First-principles data

| Crystal | Symmetry | System | Theory | Computed electronic band gap [eV] |
|---|---|---|---|---|
| GaNaSiO₄ | I4̄ | - | hybrid DFT (HSE06) | 6.0 |
| La2PtNiZn4 | Amm2 | on the lattice of La2PtAuZn4 | hybrid DFT (HSE06) | 0.0 |